{"compound": "rhombohedral SnCaS₃", "space_group": "R-3", "system": "at a temperature of 300 K", "method": "r2SCAN meta-GGA", "a-axis lattice thermal conductivity of a single 100 nm grain [W/m-K]": 2.5, "intragranular κ_lat along the b axis (grain size 100 nm) [W/m-K]": 2.5, "κ_L along c in a single 100 nm grain [W/m-K]": 2.1}